DFT results

| Formula | Symmetry | Method | Atomic volume [Å³ per atom] |
|---|---|---|---|
| Ga$_{2}$PAs | P$\bar{4}$m2 | PET-OMat-S (machine-learned potential) | 22 |